According to HISS, a (1 0 0)-oriented surface of orthorhombic Pd3Se2 (Cmcm) (thickness t = 5.4 Å) has a calculated band gap of 0.00 eV.
According to HISS, a (0 1 0)-oriented surface of monoclinic Al2NP (Cm) (thickness t = 3.5 Å) has a calculated band gap of 4.03 eV.
According to DFT (PBEsol), monoclinic Ag2TaPO6 (C2/m) has a calculated band gap of 2.06 eV.
At the DFT (PBEsol) level, a (11-20)-oriented surface of hexagonal MoRu2Co (P-6m2) (thickness t = 4.0 Å) shows a calculated band gap of 0.00 eV.
At the HISS+SOC level, triclinic Hf4NbMoC2N4 (P1) shows a calculated band gap of 0.00 eV.
At the HLE16 level, Cd2SnS4 (I-4) shows a calculated band gap of 2.40 eV.
According to M06-SX, monoclinic In2Ga4TeS3Se2 (Cm) has a calculated band gap of 2.00 eV.
According to PBEsol+DMFT, a (1 0 0)-oriented surface of tetragonal RhCo2Ni (I4/mmm) (thickness t = 5.4 Å) has a calculated band gap of 0.00 eV.
According to DFT (r2SCAN), orthorhombic CdScTa (Fmm2) has a calculated band gap of 0.00 eV.
At the hybrid DFT (HSE06) level, the (010) surface of Cd3HgO4 (Pmn21) (12.7 Å film) shows a calculated band gap of 1.04 eV.
At the BLYP level, a (11-20)-oriented surface of hexagonal HfZr2 (P6/mmm) (thickness t = 9.9 Å) shows a calculated band gap of 0.00 eV. Experimentally, bulk HfZr2 (phase not stated) has a band gap of 0 eV (a metal, no gap).
According to hybrid DFT (HSE06), trigonal Ti2V4W3 (P-3m1) has a calculated band gap of 0.00 eV.
According to AM05, a (1 0 1)-oriented surface of tetragonal PtAuSn4 (P4/mmm) (thickness t = 15.2 Å) has a calculated band gap of 0.00 eV.
At the DFT (PBEsol) level, a (0 0 1)-oriented surface of tetragonal Zr2O (P42/mnm) (thickness t = 8.1 Å) shows a calculated band gap of 0.00 eV.
According to hybrid DFT (HSE06), the (010) surface of Ni3Cu (C2/m) (7.4 Å film) has a calculated band gap of 0.00 eV.
According to SCAN+rVV10, the (010) surface of Cs3NaTe4 (Immm) (9.7 Å film) has a calculated band gap of 0.00 eV.
According to DFT (PBEsol), orthorhombic In8Bi4SeS3 (C222) has a calculated band gap of 0.00 eV.
At the r2SCAN+rVV10 level, a (1 0 0)-oriented surface of monoclinic VPd2NiGe2 (P21/m) (thickness t = 12.4 Å) shows a calculated band gap of 0.00 eV.
According to DD-RSH-CAM, trigonal Rb2PtC6N6 (P-31m) has a calculated band gap of 10.44 eV.
At the GW (G₀W₀@r2SCAN) level, a sheet of alpha-MgCl2 (R-3m) (2 layers) (remark: doubtful) shows a calculated band gap of 9.39 eV. In experiments on bulk MgCl2 (R-3m), the band gap is 9.2 eV.
According to HISS+SOC, monoclinic CdAtCl (C2) has a calculated band gap of 2.66 eV.
According to hybrid DFT (HSE06), Bi3Sb5O14 (P1) has a calculated band gap of 2.20 eV.
At the HISS level, YScAu2Ga2 (P-3m1) shows a calculated band gap of 0.00 eV.
At the hybrid DFT (HSE06) level, a (1 1 0)-oriented surface of half-Heusler HfRhAs (thickness t = 10.6 Å) shows a calculated band gap of 0.19 eV.
At the hybrid DFT (HSE06) level, the (100) surface of Ir2Co (C2/m) (14.0 Å film) shows a calculated band gap of 0.00 eV.
At the HSE06+D3 level, a two-dimensional crystal of monoclinic In2Ga2S3Se (Cm) (2-layer slab) shows a calculated band gap of 2.41 eV.
At the BLYP level, Ti6CuRhPt4 (I4/mmm) shows a calculated band gap of 0.00 eV.
According to HSE12s, the (010) surface of Hf3TaNb2C6 (C2/m) (9.6 Å film) has a calculated band gap of 0.00 eV.
At the hybrid DFT (HSE06) level, a (0 1 0)-oriented surface of monoclinic VHf2NbC4 (C2/m) (thickness t = 6.3 Å) shows a calculated band gap of 0.00 eV.
At the hybrid DFT (HSE06) level, a (1 1 0)-oriented surface of B2 GdAl (Pm-3m) (thickness t = 7.6 Å) shows a calculated band gap of 0.00 eV.
According to hybrid DFT (HSE06), a (0 1 0)-oriented surface of orthorhombic Pd5Ag (Cmmm) (thickness t = 17.6 Å) has a calculated band gap of 0.00 eV.
According to HISS, a (1 0 0)-oriented surface of tetragonal Sr2CuO2ClI (I4mm) (thickness t = 5.9 Å) has a calculated band gap of 0.00 eV.